Computed values

MgMnTa₄O₁₂ in Cmmm, no. 65 / HSE / density ρ 7.92 g/cm³ / decomposition energy (negative if stable) 7 meV per atom
Sr8Al12AsO24I in P-43m / r²SCAN / density ρ 3.23 g/cm³ / decomposition energy (negative if stable) 0 meV per atom / cohesive energy Ec 6.00 eV atom⁻¹
DyYF₆ in P321, no. 150 / HSE / density ρ 6.59 g/cm³ / decomposition energy (negative if stable) 38 meV per atom
La₇YGa₈O₂₄ in Pm, no. 6 / HSE / density ρ 7.10 g/cm³ / decomposition energy (negative if stable) 29 meV per atom